We ran DFT (PBEsol) on perovskite strontium stannate (space group Pnma, No. 62) ([001]–[010] shear strain: +1.8%) and found that its harmonic mean of the directional hole effective masses is 1.901 mₑ, its E_strained − E_unstrained is 1.119 meV per atom and its shear component of the stress tensor is 1.432 GPa.
We ran r2SCAN meta-GGA on orthorhombic Na2MnS2 (sodium manganese sulfide) (space group Ibam, No. 72) (remark: not the ground state) and found that its harmonic mean of the directional hole effective masses is 0.938 mₑ, its VRH shear modulus G is 13.98 GPa, its Hill-averaged Young's modulus is 36.78 GPa, its largest atomic spin magnetic moment is 4.321 μB, its Poisson's ratio (Voigt–Reuss–Hill average) is 0.316 and its longitudinal wave speed c_L in a polycrystal is 4.562 km/s.
We ran EV93 on Li2AgF3 (space group P-3m1) (at 1.5 GPa) (remark: doubtful) and found that its harmonic mean of the directional hole effective masses is 3.163 mₑ.
When trigonal Be3Cd3S2Se4 (space group P3m1, No. 156) is calculated with DFT (PBEsol), the harmonic mean of the directional hole effective masses is 0.456 mₑ.